Simulation summary

formula; space group; case; functional; remark; result
baddeleyite-type HfO₂; -; Al at the Hf position adjacent to an O-site vacancy, defect charge +1, O site with CN = 3, host d(O–Hf) = 2.04–2.14 Å; DFT-r2SCAN; such values missed their lab check; "initial-state O 1s binding-energy shift from the perfect crystal (one atom 1.8 Å from the defect's centre) 0.24 eV; initial-state O 1s binding-energy shift from the perfect crystal (one atom 2.0 Å from the defect's centre) 0.03 eV; initial-state O 1s binding-energy shift from the perfect crystal (one atom 2.2 Å from the defect's centre) 0.08 eV; initial-state O 1s binding-energy shift from the perfect crystal (one atom 2.4 Å from the defect's centre) -0.18 eV; initial-state O 1s binding-energy shift from the perfect crystal (one atom 2.5 Å from the defect's centre) -0.01 eV; initial-state O 1s binding-energy shift from the perfect crystal (one atom 3.1 Å from the defect's centre) 0.22 eV"
alpha-quartz SiO2; P3221; Al on Si's site next to Ge on Si's site, charge -1; DFT-r2SCAN; such values missed their lab check; "initial-state O 1s binding-energy shift from the perfect crystal (one atom 3.0 Å from the defect's centre) -0.74 eV; initial-state O 1s binding-energy shift from the perfect crystal (one atom 3.2 Å from the defect's centre) -0.69 eV; initial-state Si 2p binding-energy shift from the perfect crystal (one atom 3.5 Å from the defect's centre, the lower in value of 2 sorts there) -1.28 eV; initial-state Si 2p binding-energy shift from the perfect crystal (one atom 3.5 Å from the defect's centre, the higher in value of 2 sorts there) -0.74 eV; initial-state O 1s binding-energy shift from the perfect crystal (one atom 3.7 Å from the defect's centre) -0.91 eV; initial-state Si 2p binding-energy shift from the perfect crystal (one atom 3.8 Å from the defect's centre) -1.29 eV"